Calculated properties

* Cs2KMnF6 [I4/mmm]: r²SCAN+U phonon cut-off frequency ν_max 592 cm⁻¹, maximum ωLO(Γ) 592 cm⁻¹, average phonon frequency 200 cm⁻¹, first-moment Debye temperature 385 K, largest gap in the phonon spectrum 122 cm⁻¹, zero-point vibrational energy (ZPVE) 37.3 meV atom⁻¹
* monoclinic copper germanium sulfide: r2SCAN meta-GGA phonon cut-off frequency ν_max 408 cm⁻¹, maximum ωLO(Γ) 408 cm⁻¹, average phonon frequency 208 cm⁻¹, first-moment Debye temperature 398 K, largest gap in the phonon spectrum 65 cm⁻¹, zero-point vibrational energy (ZPVE) 38.6 meV atom⁻¹; vs observed: Debye temperature 254 K (300 K)
* CoTa2O6 [P42/mnm]: r²SCAN+U phonon cut-off frequency ν_max 888 cm⁻¹, average phonon frequency 361 cm⁻¹, first-moment Debye temperature 693 K, largest gap in the phonon spectrum 7 cm⁻¹, zero-point vibrational energy (ZPVE) 67.2 meV atom⁻¹, isochoric specific heat capacity (298 K) 0.330 J/(g K)
* orthorhombic Ba3AlAs3 [No. 64]: r²SCAN+rVV10 phonon cut-off frequency ν_max 344 cm⁻¹, maximum ωLO(Γ) 344 cm⁻¹, average phonon frequency 129 cm⁻¹, first-moment Debye temperature 247 K, largest gap in the phonon spectrum 85 cm⁻¹, zero-point vibrational energy (ZPVE) 24.0 meV atom⁻¹
* rhombohedral La6HfO12 [No. 148]: r2SCAN meta-GGA (remark: has imaginary modes; may be too low, without LO-TO splitting) phonon cut-off frequency ν_max 616 cm⁻¹
* rhombohedral CrV2MoO6 [No. 146]: r²SCAN+U phonon cut-off frequency ν_max 674 cm⁻¹, maximum ωLO(Γ) 666 cm⁻¹, average phonon frequency 385 cm⁻¹, first-moment Debye temperature 738 K, largest gap in the phonon spectrum 17 cm⁻¹, zero-point vibrational energy (ZPVE) 71.6 meV atom⁻¹
* MnFeF5 [C2/c]: r²SCAN+U phonon cut-off frequency ν_max 659 cm⁻¹, maximum ωLO(Γ) 659 cm⁻¹, average phonon frequency 262 cm⁻¹, first-moment Debye temperature 503 K, largest gap in the phonon spectrum 0 cm⁻¹, zero-point vibrational energy (ZPVE) 48.7 meV atom⁻¹
* rhombohedral K2Ta4O11 [No. 167]: r2SCAN meta-GGA phonon cut-off frequency ν_max 900 cm⁻¹, average phonon frequency 357 cm⁻¹, first-moment Debye temperature 685 K, largest gap in the phonon spectrum 47 cm⁻¹, zero-point vibrational energy (ZPVE) 66.4 meV atom⁻¹, isochoric specific heat capacity (298 K) 0.331 J/(g K)
* tetragonal ZnMnAl4Se8 [No. 81]: r²SCAN+rVV10 phonon cut-off frequency ν_max 401 cm⁻¹, maximum ωLO(Γ) 398 cm⁻¹, average phonon frequency 197 cm⁻¹, first-moment Debye temperature 379 K, largest gap in the phonon spectrum 79 cm⁻¹, zero-point vibrational energy (ZPVE) 36.7 meV atom⁻¹
* BaCa2Se3 [P-3m1]: r²SCAN+rVV10 phonon cut-off frequency ν_max 249 cm⁻¹, maximum ωLO(Γ) 249 cm⁻¹, average phonon frequency 133 cm⁻¹, first-moment Debye temperature 255 K, largest gap in the phonon spectrum 0 cm⁻¹, zero-point vibrational energy (ZPVE) 24.8 meV atom⁻¹
* rhombohedral SrBi2Se4 [No. 166]: r²SCAN+rVV10 phonon cut-off frequency ν_max 205 cm⁻¹, maximum ωLO(Γ) 205 cm⁻¹, average phonon frequency 108 cm⁻¹, first-moment Debye temperature 207 K, largest gap in the phonon spectrum 0 cm⁻¹, zero-point vibrational energy (ZPVE) 20.1 meV atom⁻¹
* monoclinic In2GaF8 [No. 12]: r2SCAN meta-GGA (remark: has imaginary modes; may be too low, without LO-TO splitting) phonon cut-off frequency ν_max 566 cm⁻¹
* Sc2O2S [P-3m1]: r2SCAN meta-GGA phonon cut-off frequency ν_max 627 cm⁻¹, maximum ωLO(Γ) 627 cm⁻¹, average phonon frequency 330 cm⁻¹, first-moment Debye temperature 633 K, largest gap in the phonon spectrum 0 cm⁻¹, zero-point vibrational energy (ZPVE) 61.3 meV atom⁻¹
* trigonal SrVTeO6 [No. 163]: r2SCAN meta-GGA phonon cut-off frequency ν_max 725 cm⁻¹, average phonon frequency 372 cm⁻¹, first-moment Debye temperature 713 K, largest gap in the phonon spectrum 19 cm⁻¹, zero-point vibrational energy (ZPVE) 69.2 meV atom⁻¹, isochoric specific heat capacity (298 K) 0.462 J/(g K)
* rhombohedral Sr3US6 [No. 167]: r²SCAN+rVV10 phonon cut-off frequency ν_max 377 cm⁻¹, average phonon frequency 171 cm⁻¹, first-moment Debye temperature 328 K, largest gap in the phonon spectrum 63 cm⁻¹, zero-point vibrational energy (ZPVE) 31.8 meV atom⁻¹, isochoric specific heat capacity (298 K) 0.336 J/(g K)
* orthorhombic OsOCl2 [No. 71]: r²SCAN+rVV10 phonon cut-off frequency ν_max 926 cm⁻¹, maximum ωLO(Γ) 871 cm⁻¹, average phonon frequency 293 cm⁻¹, first-moment Debye temperature 563 K, largest gap in the phonon spectrum 342 cm⁻¹, zero-point vibrational energy (ZPVE) 54.6 meV atom⁻¹
* orthorhombic EuHfS3 [No. 62]: r2SCAN meta-GGA (remark: may be too low, without LO-TO splitting) phonon cut-off frequency ν_max 411 cm⁻¹
* BaMn2FeSi2O9 [C2]: r²SCAN+U phonon cut-off frequency ν_max 1083 cm⁻¹, maximum ωLO(Γ) 1081 cm⁻¹, average phonon frequency 411 cm⁻¹, first-moment Debye temperature 788 K, largest gap in the phonon spectrum 163 cm⁻¹, zero-point vibrational energy (ZPVE) 76.4 meV atom⁻¹
* Sb2SiTe4 [R-3m]: r²SCAN+rVV10 (remark: has imaginary modes; may be too low, without LO-TO splitting) phonon cut-off frequency ν_max 238 cm⁻¹
* monoclinic NiCr2S4 [No. 12]: r2SCAN meta-GGA phonon cut-off frequency ν_max 392 cm⁻¹, maximum ωLO(Γ) 385 cm⁻¹, average phonon frequency 243 cm⁻¹, first-moment Debye temperature 467 K, largest gap in the phonon spectrum 0 cm⁻¹, zero-point vibrational energy (ZPVE) 45.3 meV atom⁻¹
* LiCdBO3 [P-1]: r2SCAN meta-GGA phonon cut-off frequency ν_max 1379 cm⁻¹, maximum ωLO(Γ) 1378 cm⁻¹, average phonon frequency 483 cm⁻¹, first-moment Debye temperature 927 K, largest gap in the phonon spectrum 249 cm⁻¹, zero-point vibrational energy (ZPVE) 89.9 meV atom⁻¹
* hexagonal TiCuSn [No. 186]: r2SCAN meta-GGA phonon cut-off frequency ν_max 256 cm⁻¹, average phonon frequency 160 cm⁻¹, first-moment Debye temperature 307 K, largest gap in the phonon spectrum 0 cm⁻¹, zero-point vibrational energy (ZPVE) 29.8 meV atom⁻¹, isochoric specific heat capacity (298 K) 0.307 J/(g K)
* 3R-calcium digermanide: r2SCAN meta-GGA phonon cut-off frequency ν_max 248 cm⁻¹, average phonon frequency 164 cm⁻¹, first-moment Debye temperature 315 K, largest gap in the phonon spectrum 0 cm⁻¹, zero-point vibrational energy (ZPVE) 30.6 meV atom⁻¹, isochoric specific heat capacity (298 K) 0.381 J/(g K)
* Sr2TeSe [R-3m]: r²SCAN+rVV10 phonon cut-off frequency ν_max 187 cm⁻¹, maximum ωLO(Γ) 187 cm⁻¹, average phonon frequency 108 cm⁻¹, first-moment Debye temperature 208 K, largest gap in the phonon spectrum 0 cm⁻¹, zero-point vibrational energy (ZPVE) 20.1 meV atom⁻¹